{"formula": "SrBi2O6", "sg": "P63/mcm, #193", "case": "(10-11) surface plane, 8.8 Å film", "xc": "HSE", "calculated band gap [eV]": 2.5, "measured": "bulk SrBi2O6 (P-31m): optical gap = 1.93 eV (diffuse reflectance)"}
{"formula": "W4Mo4Cr", "sg": "Fmmm, #69", "xc": "vdW-DF2", "remark": "doubtful: it includes the strain energy of another functional's geometry", "formation energy [eV per atom]": 0.1}
{"formula": "Fe2PtAu", "case": "(110)-oriented slab, about 8 Å thick, with Cu for the outermost Au", "xc": "r²SCAN", "net magnetic moment [μB per atom]": 1.7}
{"formula": "Hf3RhCu2", "sg": "P4/mmm, #123", "xc": "r2SCAN+SOC", "density of states within about 0.2 eV of the Fermi level [states/eV per atom]": 1.006}
{"formula": "Ge5Si4C", "sg": "Cm, #8", "case": "neutral interstitial Si (Si_i), 30-atom cell", "xc": "GGA-PBEsol", "density of states within about 0.4 eV of the Fermi level [states/eV per atom]": 0.145}
{"formula": "NbCu2", "case": "(110)-oriented slab, about 10 Å thick ({100} on the underlying cubic axes), with Ru for the outermost Cu", "xc": "HSE", "density of states within about 0.2 eV of the Fermi level [states/eV per atom]": 0.605}
{"formula": "Sc6In2O", "sg": "Fm-3m", "case": "(111) surface, 20.5 Å film", "xc": "GGA-PBEsol", "work function [eV]": 3.9}
{"formula": "CdZn2S3", "sg": "P31m, #157", "case": "(10-10) surface plane, 11.7 Å film", "xc": "GGA-PBEsol", "electron affinity [eV]": 3.9}
{"formula": "Rh2PdZn3", "sg": "P4/mmm", "xc": "r²SCAN", "lattice constant a [Å]": 3.002, "lattice constant c [Å]": 8.976}
{"formula": "Nb4C2SiGe", "sg": "P-6m2, #187", "case": "P substitutional on C (P_C), 1 in 8", "xc": "MACE-MPA-0 (machine-learned potential)", "substitution energy [eV]": 0.6}
{"formula": "RbSb2Se4", "sg": "P-1, #2", "xc": "r²SCAN", "lattice constant a [Å]": 6.779, "lattice constant b [Å]": 7.016, "lattice constant c [Å]": 9.730}
{"formula": "stannite Cu2HgSnSe4", "sg": "I-42m", "xc": "LAK", "remark": "doubtful: it includes the strain energy of another functional's geometry", "formation energy [eV per atom]": -0.3}
{"formula": "CaYAuSn", "sg": "F-43m, #216", "xc": "r²SCAN", "lattice constant a [Å]": 7.404}
{"formula": "In3Ga2P5", "sg": "C2", "case": "Ge substituting for P (site 1 of 3), 1 in 15", "xc": "HSE", "calculated widest gap near the Fermi level [eV]": 1.496, "calculated gap between filled and empty levels [eV]": 0.000}
{"formula": "B3N2P", "sg": "I-4m2", "case": "(100) surface, 8.3 Å film", "xc": "r2SCAN+D3(BJ)-ATM", "surface energy [J/m²]": 1.3}
{"formula": "In3GaAs2Sb2", "sg": "C2/m, #12", "xc": "r2SCAN-L", "calculated band gap [eV]": 0.0}